Calculated properties

With B3LYP-D4/C-PCM with no outer waters, we obtain for [Cd(HO2)2(H2O)4] in water (octahedral, singlet, ligand bound by 2 O, protonated at O ×2; ligand, in any protonation state: peroxide) a shortest Cd–O_lig distance of 2.199 Å, a longest bond length from Cd to the ligand's O of 2.210 Å, a shortest Cd–O(aqua) bond length of 2.423 Å and a d_max(Cd–OH2) of 2.510 Å.